Calculated properties

r²SCAN with HSE06 band edges gives Na₂RbBO₃ in Pmmn (remark: only lower bounds) a p-type Fermi-level pinning energy relative to the valence band maximum of -0.43 eV and an n-type pinning energy below the conduction band minimum of 0.71 eV.
r²SCAN+rVV10 with HSE06 band edges gives a vacant selenium site in Cd₂HgMgSe₄ in I-42m (under the most favorable growth conditions for the defect) (remark: further charges may be stable) a charge-state +2 formation energy (E_F at the VB maximum) of 0.28 eV and a charge-state 0 formation energy (E_F at the VB maximum) of 1.92 eV.
r²SCAN with HSE06 band edges gives a vacant oxygen site in lanthanum disilicate (La₂Si₂O₇) in C2/m (on the 2c site with fractional coordinates (0, 0, 0.5)) (remark: further charges may be stable) a (2+/0) charge transition level above the VBM of 4.30 eV and a (2+/0) charge transition level below the CBM of 1.92 eV.
HSE gives the (113) surface of SbAsSe3 in P21/m (ending in Se over SbAsSe, Se and Se, from the bulk band edges) a CBM depth below vacuum of 4.77 eV.
r²SCAN+U predicts that the (010) facet of GaMnLa₂O₆ in P2₁/c (2 O termination above La, from the bulk band edges) has a CBM depth below vacuum of 3.76 eV.
r²SCAN+rVV10 with HSE06 band edges predicts that interstitial cadmium in ordered Mg₀.₅Cd₀.₅Te in P-4m2 (remark: further charges may be stable) has a (2+/+) charge transition level above the VBM of 1.57 eV, a (2+/+) charge transition level below the CBM of 0.79 eV, a (+/0) charge transition level above the VBM of 1.79 eV and a (+/0) charge transition level below the CBM of 0.58 eV.
r²SCAN gives P on Si's site next to P on Si's site in β-Si3N4 in P63/m a (2+/0) charge transition level above the VBM of 2.23 eV and a (0/2−) charge transition level above the VBM of 3.91 eV.
r²SCAN gives the (100) surface of ScRh3B in Pm-3m (ending in ScRh over Rh2B and, on the other side, ending in Rh2B over ScRh) an average surface energy of 2.23 J/m2 and an average isotropic surface stress (positive = tensile) of 1.6 N/m.